YNi2B2Ge (I4/mmm) / GGA-PBEsol / formation energy: -0.20 eV per atom